According to r2SCAN, ErRu3O9 (R-3m) has a V/N of 12.6 A^3/atom.